gas-phase formation of TiF3I and HF from TiF4 and HI by protonolysis; r2SCAN-D4//ωB97X-D3(BJ) (remark: the same calculation in ωB97M-V missed its lab check on transition metals' reaction enthalpies); reaction enthalpy at 298 K: 42.2 kJ/mol
gas-phase reaction CH4 → CH3 + H; ωB97M-V//PBE0-D3(BJ) in PySCF; reaction enthalpy at 298 K: 439.0 kJ/mol
gas-phase reaction Al(N(CH3)2)2Cl → Al(N(CH3)2)Cl + N(CH3)2; ωB97M-V//PBE0-D3(BJ) (remark: not checked against measurements); reaction enthalpy at 298 K: 388.4 kJ/mol
gas-phase addition of BCl3 to MoO2F2 to form MoO(BCl2O)ClF2; ωB97M-V//ωB97X-D3(BJ) (remark: not checked against measurements); reaction enthalpy at 298 K: -74.5 kJ/mol; Gibbs energy of reaction at 100 °C and 1 bar: -11.6 kJ/mol; Gibbs energy of reaction at 200 °C and 1 bar: 6.2 kJ/mol; Gibbs energy of reaction at 300 °C and 1 bar: 23.8 kJ/mol; Gibbs energy of reaction at 400 °C and 1 bar: 41.4 kJ/mol
gas-phase reaction GeH3(OMe) → GeH4 + HCHO; ωB97M-V//PBE0-D3(BJ) (remark: not checked against measurements); reaction enthalpy at 298 K: 102.2 kJ/mol; Gibbs energy of reaction at 298 K and 1 bar: 64 kJ/mol; Gibbs energy of reaction at 500 K and 1 bar: 38 kJ/mol; Gibbs energy of reaction at 700 K and 1 bar: 12 kJ/mol
gas-phase ligand exchange between SnCl4 and Si2H6 to form SnHCl3 and SiH3SiH2Cl; r2SCAN-D4//ωB97X-D3(BJ) (remark: not checked against measurements); reaction enthalpy at 298 K: -14.9 kJ/mol
gas-phase reaction MoOCl4 + Si(OSiH3)3 → MoCl4 + Si(O)(OSiH3)3, second reactant: a molecular model of an E′ centre, which is a threefold Si with an unpaired electron; surface modeled: silica; PBE0-D3(BJ)//ωB97X-D3(BJ) (remark: not checked against measurements; the pair has a much lower bound form, so the molecule may stay on the site instead); reaction enthalpy at 298 K: -47.9 kJ/mol
the gas-phase ligand exchange HfCl4 + AlH3 → HfHCl3 + AlH2Cl; CCSD(T)//ωB97X-D3(BJ) (remark: not checked against measurements); reaction enthalpy at 298 K: 36.2 kJ/mol
the gas-phase reaction Hdmpd → CH3C(CH3)CHCCH2 + CH3, Hdmpd: 2,4-dimethyl-1,3-pentadiene, dmpd: 2,4-dimethylpentadienyl; CCSD(T)//PBE0-D3(BJ); reaction enthalpy at 298 K: 366.7 kJ/mol
gas-phase formation of W(HCOO)Cl5 and HCl from WCl6 and HCOOH by protonolysis; ωB97M-V//ωB97X-D3(BJ) (remark: this method missed its lab check on transition metals' reaction enthalpies); reaction enthalpy at 298 K: 5.8 kJ/mol; Gibbs energy of reaction at 100 °C and 1 bar: 1.0 kJ/mol; Gibbs energy of reaction at 200 °C and 1 bar: 0.0 kJ/mol; Gibbs energy of reaction at 300 °C and 1 bar: -1.1 kJ/mol; Gibbs energy of reaction at 400 °C and 1 bar: -2.2 kJ/mol
the gas-phase reaction BBr3 + H2O → BBr2(OH) + HBr; PBE0-D3(BJ); reaction enthalpy at 298 K: -63.2 kJ/mol; reaction entropy at 298 K and 1 bar: 5 J/(mol K)
gas-phase reaction Sb(OiPr)3 + H2O → Sb(OH)(OiPr)2 + iPrOH; r2SCAN-D4//PBE0-D3(BJ) (remark: not checked against measurements); reaction enthalpy at 298 K: 0.0 kJ/mol